Calculated properties

Compound  System  Method  O-Si bond length in the transition state (breaking bond) [Å]  Magnitude of the TS imaginary frequency with the slab atoms held fixed [cm^-1]  q_Bader(ads) at the TS [e]  ZPE difference between transition state and initial state [eV]
reaction Si(CH3)2(OCH(CH2N(CH3)2)(CH3))* → dmap* + Si(CH3)2* on Cu(111)  dmap: 1-dimethylamino-2-propoxide  rev-vdW-DF2  2.71  98  -0.23  -0.06